First-principles data

Sc4Al3N7 [No. 166], -1.5% biaxial strain parallel to (0001); PET-MAD-S 1.6 (machine-learned potential); volume per atom: 9.7 Å^3/atom
Sr2TaSnO6 [No. 123]; DFT (PBEsol); volume per atom: 14.0 Å^3/atom
Zr2TiSSe5 [No. 8]; PBE+D3(BJ); volume per atom: 22.7 Å^3/atom
Ga3As2Sb [No. 119]; DFT (PBEsol); volume per atom: 24.6 Å^3/atom
MoNbN2 [No. 156], at a pressure of 10 GPa; DFT (PBEsol); volume per atom: 11.8 Å^3/atom
rock-salt HfC; DFT (PBE); volume per atom: 12.5 Å^3/atom
HfWSi [No. 46]; PET-OMAD-S (machine-learned potential); volume per atom: 16.0 Å^3/atom
PdNiSn2 [No. 26], [010] axis strained uniaxially by +3%; PET-OMat-S (machine-learned potential); volume per atom: 18.6 Å^3/atom